Relaxed structures from a DFT study of Mg at the Σ7 (321)[-111] symmetric tilt grain boundary in fcc Ir

They can include metastable forms and reference structures, such as a clean host or a free molecule. Learned potentials proposed many of the starting structures, and made any amorphous part.

A slab (Ir143Mg), relaxed in r2SCAN with the first 24 atoms held:
144
Lattice="8.8796 -4.1531 0 2.2199 8.3061 0 0 0 37.08" pbc="T T F"
Ir 4.966 -2.221 16.586
Ir 2.746 1.932 16.586
Ir 9.406 1.932 16.586
Ir 4.966 0.387 17.135
Ir 2.747 4.539 17.135
Ir 9.406 4.539 17.135
Ir 7.329 -0.869 17.655
Ir 5.109 3.284 17.655
Ir 2.889 7.437 17.655
Ir 0.492 1.646 18.005
Ir 7.152 1.646 18.005
Ir 4.932 5.799 18.005
Ir 6.042 -2.507 19.076
Ir 3.822 1.646 19.076
Ir 1.602 5.799 19.076
Ir 3.999 -0.869 19.426
Ir 1.779 3.284 19.426
Ir 8.438 3.284 19.426
Ir 1.636 0.387 19.946
Ir 8.297 0.386 19.946
Ir 6.076 4.539 19.946
Ir 8.296 -2.221 20.495
Ir 6.076 1.932 20.495
Ir 3.856 6.085 20.495
Ir 9.524 -1.605 6.496
Ir 7.304 2.548 6.496
Ir 5.085 6.701 6.496
Ir 2.788 1.036 6.933
Ir 9.447 1.036 6.933
Ir 7.228 5.189 6.933
Ir 4.988 -0.463 7.404
Ir 2.768 3.69 7.404
Ir 9.428 3.69 7.404
Ir 7.228 -1.943 7.844
Ir 5.008 2.21 7.844
Ir 2.788 6.363 7.844
Ir 0.526 0.702 8.301
Ir 7.185 0.702 8.301
Ir 4.966 4.855 8.301
Ir 2.756 -0.736 8.905
Ir 9.416 -0.736 8.905
Ir 7.196 3.417 8.905
Ir 5.002 -2.207 9.433
Ir 2.782 1.946 9.433
Ir 9.442 1.946 9.433
Ir 5.008 0.461 9.933
Ir 2.788 4.614 9.933
Ir 9.448 4.614 9.933
Ir 7.225 -1.016 10.425
Ir 5.005 3.137 10.425
Ir 2.785 7.29 10.425
Ir 0.545 1.647 10.956
Ir 7.205 1.647 10.956
Ir 4.985 5.8 10.956
Ir 2.766 0.162 11.446
Ir 9.425 0.162 11.446
Ir 7.205 4.315 11.446
Ir 4.995 -1.328 11.952
Ir 2.775 2.825 11.952
Ir 9.435 2.825 11.952
Ir 7.204 -2.829 12.494
Ir 4.984 1.325 12.493
Ir 2.764 5.478 12.493
Ir 0.559 -0.158 12.984
Ir 7.219 -0.158 12.984
Ir 4.999 3.995 12.984
Ir 9.439 -1.636 13.499
Ir 7.219 2.517 13.499
Ir 4.999 6.67 13.499
Ir 2.776 1.043 14.031
Ir 9.436 1.043 14.032
Ir 7.216 5.196 14.031
Ir 4.998 -0.442 14.543
Ir 2.778 3.711 14.543
Ir 9.438 3.711 14.543
Ir 7.205 -1.934 15.061
Ir 4.984 2.219 15.061
Ir 2.765 6.372 15.062
Ir 0.547 0.732 15.56
Ir 7.207 0.732 15.559
Ir 4.987 4.885 15.56
Ir 2.777 -0.742 16.059
Ir 9.436 -0.742 16.059
Ir 7.217 3.411 16.059
Ir 6.106 -0.743 21.024
Ir 3.886 3.411 21.021
Ir 10.547 3.411 21.021
Ir 3.876 0.733 21.522
Ir 1.658 4.887 21.522
Ir 8.317 4.886 21.52
Ir 1.654 2.219 22.021
Ir 8.314 2.219 22.018
Ir 6.093 6.373 22.019
Ir 1.67 -0.439 22.541
Ir 8.328 -0.442 22.538
Ir 6.108 3.713 22.536
Ir 6.107 1.044 23.047
Ir 8.323 -3.115 23.061
Ir 3.885 5.197 23.051
Ir 6.107 -1.636 23.581
Ir 3.889 2.52 23.578
Ir 10.546 2.516 23.582
Ir 3.887 -0.158 24.098
Ir 1.67 3.999 24.095
Ir 8.322 3.994 24.092
Ir 1.659 1.332 24.598
Ir 8.319 1.327 24.588
Ir 6.092 5.478 24.589
Ir 8.324 -1.326 25.128
Ir 6.102 2.83 25.121
Ir 3.885 6.983 25.13
Ir 6.097 0.158 25.623
Ir 3.875 4.32 25.638
Ir 10.534 4.319 25.616
Ir 6.097 -2.515 26.128
Ir 3.883 1.649 26.122
Ir 1.659 5.807 26.135
Ir 3.895 -1.021 26.658
Ir 1.674 3.122 26.651
Ir 8.335 3.138 26.661
Ir 8.345 0.471 27.136
Ir 1.669 0.46 27.156
Ir 6.123 4.614 27.155
Ir 8.335 -2.214 27.643
Ir 6.086 1.935 27.627
Ir 3.873 6.114 27.667
Ir 6.1 -0.731 28.16
Ir 3.86 3.417 28.169
Ir 10.528 3.413 28.219
Ir 1.664 4.885 28.749
Ir 3.865 0.711 28.76
Ir 8.317 4.85 28.782
Ir 8.305 2.192 29.195
Ir 1.684 2.201 29.257
Ir 6.125 6.38 29.26
Ir 1.666 -0.481 29.678
Ir 8.343 -0.424 29.666
Ir 6.118 3.678 29.677
Ir 8.35 -3.038 30.133
Ir 6.104 1.031 30.146
Ir 3.97 5.165 30.114
Ir 6.212 -1.584 30.578
Ir 3.977 2.551 30.585
Mg 10.568 2.487 30.833

A slab (Ir143Mg), relaxed in r2SCAN with the first 24 atoms held:
144
Lattice="8.8796 -4.1531 0 2.2199 8.3061 0 0 0 37.08" pbc="T T F"
Ir 4.966 -2.221 16.586
Ir 2.746 1.932 16.586
Ir 9.406 1.932 16.586
Ir 4.966 0.387 17.135
Ir 2.747 4.539 17.135
Ir 9.406 4.539 17.135
Ir 7.329 -0.869 17.655
Ir 5.109 3.284 17.655
Ir 2.889 7.437 17.655
Ir 0.492 1.646 18.005
Ir 7.152 1.646 18.005
Ir 4.932 5.799 18.005
Ir 6.042 -2.507 19.076
Ir 3.822 1.646 19.076
Ir 1.602 5.799 19.076
Ir 3.999 -0.869 19.426
Ir 1.779 3.284 19.426
Ir 8.438 3.284 19.426
Ir 1.636 0.387 19.946
Ir 8.297 0.386 19.946
Ir 6.076 4.539 19.946
Ir 8.296 -2.221 20.495
Ir 6.076 1.932 20.495
Ir 3.856 6.085 20.495
Ir 9.525 -1.605 6.496
Ir 7.305 2.549 6.496
Ir 5.085 6.702 6.496
Ir 2.788 1.036 6.933
Ir 9.448 1.036 6.933
Ir 7.228 5.189 6.933
Ir 4.988 -0.463 7.405
Ir 2.769 3.691 7.405
Ir 9.428 3.691 7.405
Ir 7.228 -1.943 7.844
Ir 5.008 2.21 7.844
Ir 2.788 6.363 7.844
Ir 0.526 0.702 8.302
Ir 7.186 0.702 8.301
Ir 4.966 4.855 8.302
Ir 2.756 -0.736 8.905
Ir 9.416 -0.736 8.905
Ir 7.196 3.417 8.905
Ir 5.002 -2.206 9.434
Ir 2.782 1.947 9.434
Ir 9.442 1.947 9.434
Ir 5.008 0.461 9.933
Ir 2.788 4.615 9.933
Ir 9.448 4.615 9.933
Ir 7.225 -1.016 10.425
Ir 5.005 3.137 10.425
Ir 2.786 7.29 10.425
Ir 0.545 1.647 10.956
Ir 7.205 1.647 10.956
Ir 4.985 5.8 10.956
Ir 2.766 0.163 11.446
Ir 9.425 0.163 11.446
Ir 7.206 4.316 11.446
Ir 4.995 -1.328 11.952
Ir 2.776 2.825 11.952
Ir 9.435 2.825 11.952
Ir 7.204 -2.828 12.493
Ir 4.984 1.325 12.494
Ir 2.764 5.478 12.494
Ir 0.559 -0.158 12.984
Ir 7.219 -0.159 12.985
Ir 4.999 3.995 12.984
Ir 9.439 -1.636 13.5
Ir 7.219 2.517 13.499
Ir 4.999 6.67 13.499
Ir 2.777 1.043 14.032
Ir 9.436 1.043 14.032
Ir 7.217 5.196 14.031
Ir 4.998 -0.442 14.543
Ir 2.778 3.711 14.542
Ir 9.438 3.711 14.542
Ir 7.205 -1.934 15.062
Ir 4.985 2.219 15.062
Ir 2.765 6.372 15.062
Ir 0.547 0.732 15.559
Ir 7.207 0.732 15.56
Ir 4.987 4.885 15.559
Ir 2.777 -0.742 16.059
Ir 9.437 -0.742 16.059
Ir 7.217 3.411 16.059
Ir 6.108 -0.742 21.021
Ir 3.886 3.413 21.023
Ir 10.547 3.412 21.023
Ir 3.878 0.734 21.521
Ir 1.658 4.889 21.523
Ir 8.317 4.886 21.52
Ir 1.655 2.223 22.02
Ir 8.316 2.216 22.029
Ir 6.096 6.374 22.015
Ir 1.67 -0.441 22.537
Ir 8.329 -0.439 22.541
Ir 6.106 3.711 22.538
Ir 8.328 -3.107 23.047
Ir 6.104 1.042 23.046
Ir 3.886 5.198 23.049
Ir 6.114 -1.635 23.584
Ir 3.888 2.516 23.58
Ir 10.553 2.529 23.59
Ir 3.892 -0.16 24.093
Ir 1.672 4 24.1
Ir 8.33 4.001 24.092
Ir 1.656 1.326 24.585
Ir 8.317 1.332 24.586
Ir 6.099 5.475 24.582
Ir 8.332 -1.324 25.136
Ir 6.108 2.824 25.123
Ir 3.899 6.977 25.127
Ir 6.103 0.166 25.629
Ir 3.882 4.311 25.633
Ir 10.539 4.307 25.628
Ir 6.109 -2.5 26.122
Ir 3.88 1.641 26.124
Ir 1.661 5.799 26.13
Ir 3.888 -1.027 26.648
Ir 8.34 3.131 26.649
Ir 1.669 3.14 26.668
Ir 1.677 0.459 27.143
Ir 6.129 4.611 27.145
Ir 8.332 0.438 27.186
Ir 8.34 -2.189 27.657
Ir 6.14 1.935 27.655
Ir 3.901 6.107 27.651
Ir 6.089 -0.747 28.157
Ir 3.883 3.415 28.169
Ir 10.521 3.435 28.171
Ir 1.653 4.855 28.735
Ir 3.856 0.689 28.779
Ir 8.311 4.897 28.788
Ir 1.701 2.209 29.199
Ir 8.33 2.211 29.229
Ir 6.11 6.362 29.229
Ir 1.649 -0.439 29.67
Ir 6.125 3.706 29.664
Ir 8.303 -3.099 30.153
Ir 6.107 1.003 30.168
Ir 3.884 5.171 30.16
Mg 8.715 -0.269 30.439
Ir 6.329 -1.481 30.551
Ir 4.031 2.546 30.571
Ir 10.648 2.53 30.557

A slab (Ir143Mg), relaxed in r2SCAN with the first 24 atoms held:
144
Lattice="8.8796 -4.1531 0 2.2199 8.3061 0 0 0 37.08" pbc="T T F"
Ir 4.966 -2.221 16.586
Ir 2.746 1.932 16.586
Ir 9.406 1.932 16.586
Ir 4.966 0.387 17.135
Ir 2.747 4.539 17.135
Ir 9.406 4.539 17.135
Ir 7.329 -0.869 17.655
Ir 5.109 3.284 17.655
Ir 2.889 7.437 17.655
Ir 0.492 1.646 18.005
Ir 7.152 1.646 18.005
Ir 4.932 5.799 18.005
Ir 6.042 -2.507 19.076
Ir 3.822 1.646 19.076
Ir 1.602 5.799 19.076
Ir 3.999 -0.869 19.426
Ir 1.779 3.284 19.426
Ir 8.438 3.284 19.426
Ir 1.636 0.387 19.946
Ir 8.297 0.386 19.946
Ir 6.076 4.539 19.946
Ir 8.296 -2.221 20.495
Ir 6.076 1.932 20.495
Ir 3.856 6.085 20.495
Ir 9.525 -1.605 6.496
Ir 7.305 2.548 6.496
Ir 5.085 6.701 6.496
Ir 2.788 1.036 6.933
Ir 9.448 1.036 6.933
Ir 7.228 5.189 6.933
Ir 4.989 -0.463 7.405
Ir 2.769 3.69 7.405
Ir 9.428 3.69 7.405
Ir 7.228 -1.943 7.844
Ir 5.008 2.21 7.844
Ir 2.788 6.363 7.844
Ir 0.526 0.702 8.302
Ir 7.186 0.702 8.302
Ir 4.966 4.855 8.301
Ir 2.757 -0.736 8.906
Ir 9.416 -0.736 8.905
Ir 7.196 3.417 8.905
Ir 5.002 -2.207 9.434
Ir 2.782 1.946 9.434
Ir 9.442 1.946 9.434
Ir 5.008 0.461 9.933
Ir 2.789 4.614 9.933
Ir 9.448 4.614 9.933
Ir 7.226 -1.016 10.425
Ir 5.006 3.137 10.425
Ir 2.786 7.29 10.425
Ir 0.545 1.647 10.956
Ir 7.205 1.647 10.956
Ir 4.985 5.8 10.956
Ir 2.766 0.162 11.446
Ir 9.426 0.162 11.446
Ir 7.206 4.315 11.446
Ir 4.996 -1.328 11.952
Ir 2.776 2.825 11.952
Ir 9.435 2.825 11.952
Ir 7.204 -2.828 12.493
Ir 4.984 1.325 12.494
Ir 2.764 5.478 12.494
Ir 0.559 -0.159 12.985
Ir 7.219 -0.158 12.984
Ir 4.999 3.995 12.984
Ir 9.439 -1.636 13.5
Ir 7.219 2.517 13.5
Ir 5 6.67 13.5
Ir 2.777 1.043 14.031
Ir 9.436 1.043 14.032
Ir 7.216 5.196 14.031
Ir 4.998 -0.442 14.543
Ir 2.778 3.711 14.543
Ir 9.438 3.711 14.543
Ir 7.205 -1.934 15.062
Ir 4.985 2.22 15.062
Ir 2.765 6.372 15.062
Ir 0.547 0.732 15.56
Ir 7.207 0.732 15.559
Ir 4.987 4.885 15.559
Ir 2.777 -0.742 16.059
Ir 9.437 -0.742 16.06
Ir 7.217 3.411 16.059
Ir 6.107 -0.739 21.02
Ir 3.886 3.412 21.02
Ir 10.546 3.413 21.019
Ir 3.874 0.735 21.522
Ir 1.656 4.885 21.521
Ir 8.315 4.886 21.519
Ir 1.654 2.221 22.021
Ir 8.315 2.221 22.018
Ir 6.095 6.376 22.022
Ir 1.664 -0.445 22.546
Ir 8.328 -0.44 22.536
Ir 6.105 3.712 22.536
Ir 8.322 -3.109 23.046
Ir 6.104 1.043 23.046
Ir 3.885 5.197 23.053
Ir 6.108 -1.634 23.579
Ir 3.89 2.522 23.582
Ir 10.545 2.516 23.579
Ir 3.892 -0.149 24.105
Ir 1.672 3.999 24.102
Ir 8.328 3.996 24.095
Ir 1.652 1.332 24.583
Ir 8.312 1.328 24.58
Ir 6.093 5.479 24.588
Ir 8.328 -1.329 25.117
Ir 6.099 2.828 25.126
Ir 3.887 6.982 25.118
Ir 6.107 0.164 25.634
Ir 3.879 4.316 25.645
Ir 10.537 4.312 25.634
Ir 6.095 -2.513 26.119
Ir 3.87 1.64 26.124
Ir 1.661 5.803 26.127
Ir 8.331 3.133 26.65
Ir 3.893 -1.023 26.655
Ir 1.685 3.155 26.666
Ir 1.679 0.463 27.129
Ir 8.32 0.459 27.136
Ir 6.104 4.613 27.168
Ir 8.342 -2.2 27.63
Ir 6.1 1.943 27.639
Ir 3.898 6.087 27.701
Ir 6.103 -0.743 28.161
Ir 10.542 3.406 28.179
Ir 3.865 3.45 28.222
Ir 1.628 4.895 28.744
Ir 3.849 0.671 28.752
Ir 8.296 4.857 28.778
Ir 1.703 2.234 29.238
Ir 8.322 2.207 29.228
Ir 6.139 6.349 29.201
Ir 8.333 -0.472 29.673
Ir 1.615 -0.401 29.664
Ir 6.116 3.669 29.669
Ir 8.344 -3.088 30.137
Ir 6.144 1.009 30.138
Mg 3.887 5.252 30.491
Ir 6.187 -1.601 30.586
Ir 4.021 2.433 30.582
Ir 10.507 2.662 30.614

A slab (Ir143Mg), relaxed in r2SCAN with the first 24 atoms held:
144
Lattice="8.8796 -4.1531 0 2.2199 8.3061 0 0 0 37.08" pbc="T T F"
Ir 4.966 -2.221 16.586
Ir 2.746 1.932 16.586
Ir 9.406 1.932 16.586
Ir 4.966 0.387 17.135
Ir 2.747 4.539 17.135
Ir 9.406 4.539 17.135
Ir 7.329 -0.869 17.655
Ir 5.109 3.284 17.655
Ir 2.889 7.437 17.655
Ir 0.492 1.646 18.005
Ir 7.152 1.646 18.005
Ir 4.932 5.799 18.005
Ir 6.042 -2.507 19.076
Ir 3.822 1.646 19.076
Ir 1.602 5.799 19.076
Ir 3.999 -0.869 19.426
Ir 1.779 3.284 19.426
Ir 8.438 3.284 19.426
Ir 1.636 0.387 19.946
Ir 8.297 0.386 19.946
Ir 6.076 4.539 19.946
Ir 8.296 -2.221 20.495
Ir 6.076 1.932 20.495
Ir 3.856 6.085 20.495
Ir 9.527 -1.605 6.496
Ir 7.307 2.548 6.496
Ir 5.087 6.701 6.496
Ir 2.79 1.036 6.933
Ir 9.45 1.036 6.933
Ir 7.23 5.189 6.933
Ir 4.99 -0.463 7.405
Ir 2.77 3.69 7.405
Ir 9.43 3.69 7.405
Ir 7.23 -1.943 7.844
Ir 5.01 2.21 7.844
Ir 2.79 6.363 7.844
Ir 0.528 0.702 8.302
Ir 7.188 0.702 8.302
Ir 4.968 4.855 8.302
Ir 2.758 -0.736 8.905
Ir 9.418 -0.736 8.905
Ir 7.198 3.417 8.905
Ir 5.004 -2.207 9.434
Ir 2.784 1.946 9.434
Ir 9.444 1.946 9.434
Ir 5.01 0.461 9.933
Ir 2.79 4.614 9.933
Ir 9.45 4.614 9.933
Ir 7.227 -1.016 10.425
Ir 5.007 3.137 10.425
Ir 2.787 7.29 10.425
Ir 0.547 1.647 10.956
Ir 7.207 1.647 10.956
Ir 4.987 5.8 10.956
Ir 2.767 0.162 11.446
Ir 9.427 0.162 11.446
Ir 7.207 4.315 11.446
Ir 4.997 -1.328 11.952
Ir 2.777 2.825 11.952
Ir 9.436 2.825 11.952
Ir 7.205 -2.828 12.494
Ir 4.985 1.325 12.494
Ir 2.765 5.478 12.494
Ir 0.56 -0.158 12.984
Ir 7.22 -0.158 12.984
Ir 5 3.995 12.984
Ir 9.44 -1.636 13.5
Ir 7.22 2.517 13.5
Ir 5 6.67 13.5
Ir 2.777 1.043 14.031
Ir 9.437 1.043 14.032
Ir 7.217 5.196 14.032
Ir 4.999 -0.442 14.543
Ir 2.779 3.711 14.543
Ir 9.438 3.711 14.543
Ir 7.205 -1.934 15.062
Ir 4.986 2.219 15.062
Ir 2.765 6.373 15.062
Ir 0.548 0.732 15.56
Ir 7.207 0.732 15.56
Ir 4.987 4.885 15.559
Ir 2.777 -0.742 16.059
Ir 9.437 -0.742 16.06
Ir 7.217 3.411 16.059
Ir 6.107 -0.741 21.02
Ir 3.888 3.411 21.025
Ir 10.546 3.412 21.019
Ir 3.875 0.735 21.521
Ir 1.656 4.883 21.525
Ir 8.317 4.886 21.521
Ir 1.653 2.218 22.02
Ir 8.313 2.219 22.015
Ir 6.094 6.373 22.016
Ir 1.668 -0.439 22.538
Ir 8.324 -0.446 22.539
Ir 6.107 3.711 22.538
Ir 6.104 1.041 23.048
Ir 8.329 -3.11 23.054
Ir 3.886 5.201 23.057
Ir 6.108 -1.637 23.579
Ir 3.888 2.516 23.591
Ir 10.547 2.519 23.576
Ir 3.885 -0.157 24.096
Ir 1.67 3.997 24.087
Ir 8.331 3.991 24.088
Ir 1.657 1.327 24.595
Ir 8.317 1.319 24.585
Ir 6.102 5.477 24.588
Ir 8.331 -1.33 25.136
Ir 6.104 2.82 25.127
Ir 3.887 6.966 25.118
Ir 6.097 0.159 25.627
Ir 3.872 4.304 25.639
Ir 10.544 4.317 25.634
Ir 6.085 -2.512 26.121
Ir 1.663 5.795 26.121
Ir 3.869 1.648 26.15
Ir 8.344 3.134 26.641
Ir 3.891 -1.007 26.654
Ir 1.681 3.117 26.687
Ir 6.116 4.619 27.139
Ir 8.356 0.442 27.152
Ir 1.681 0.471 27.164
Ir 6.126 1.942 27.648
Ir 3.887 6.088 27.624
Ir 8.333 -2.21 27.666
Ir 6.074 -0.738 28.16
Ir 3.875 3.402 28.193
Ir 10.547 3.452 28.171
Ir 8.289 4.857 28.736
Ir 3.862 0.711 28.789
Ir 1.633 4.862 28.755
Ir 8.357 2.213 29.217
Ir 6.107 6.38 29.221
Mg 1.64 2.236 29.568
Ir 1.661 -0.529 29.662
Ir 8.273 -0.394 29.669
Ir 6.138 3.723 29.652
Ir 6.128 1.046 30.149
Ir 3.906 5.152 30.145
Ir 8.202 -3.193 30.211
Ir 6.199 -1.606 30.569
Ir 10.639 2.547 30.593
Ir 4.109 2.57 30.643
